First-principles data

1. InMe3 adsorbed on fluorinated rutile GeO2(110), with 5.6 terminal F and 5.6 bridging F per nm², coverage 0.93 × 10¹⁴ cm⁻², molecular state: r2SCAN+rVV10 (remark: partly dissociated, with a bond stretched by over 18%; the gap nearly closes, so it's sensitive to the cell and method; at best metastable, as a reacted form is lower in r2SCAN+rVV10) length of the shortest adsorbate-to-surface In-F bond 2.26 Å, largest-magnitude change in In-C bond length on adsorption (signed) 0.559 Å, largest-magnitude change in C-H bond length on adsorption (signed) -0.011 Å